DFT results

monoclinic Al2Zr3Hf3C2 (Cm, no. 8) by r²SCAN+SOC (remark: doubtful: it includes the strain energy of another functional's geometry) -> alloy formation enthalpy from the Cmcm parent compounds Zr3AlC and Hf3AlC 1.071 meV per atom